DFT results

Compound & Symmetry & Method & Elastic constant C11 [GPa] & Elastic constant C12 [GPa] & Elastic constant C13 [GPa] & Elastic constant C33 [GPa] & Elastic constant C44 [GPa] \\
\hline
Cu1 O6 Si2 Zn1 & P3m1 & MACE-MPA-0 (machine-learned potential) & -95.87 & 495.5 & 128.7 & 373.6 & -69.95 \\